With PBE0, we obtain for aluminum substituting for hafnium adjacent to nitrogen substituting for oxygen in monoclinic HfO₂ a pair binding energy (positive if bound) for Al_{Hf}⁻ + N_{O}⁴⁺ -> (Al_{Hf}–N_{O})³⁺ of 3.18 eV and a pair binding energy (positive if bound) for Al_{Hf}⁻ + N_{O}⁻ -> (Al_{Hf}–N_{O})²⁻ of -0.32 eV.